DFT results

intermediate in the gas-phase formation of MoHI3 and BH2I from MoI4 and BH3 via ligand exchange, triplet, with both the old and the new bonds by ωB97X-V => Mo–B distance for the extra bond between the two reactants 2.23 Å, Mayer bond order for the additional inter-reactant Mo-B bond 0.51, Mo–H distance for the extra bond between the two reactants 1.92 Å, Mayer bond order for the additional inter-reactant Mo-H bond 0.28, net charge of the first reactant fragment from Hirshfeld population analysis 0.11 e, summed atomic spin populations Σρ_spin of the reactant 1 fragment 1.97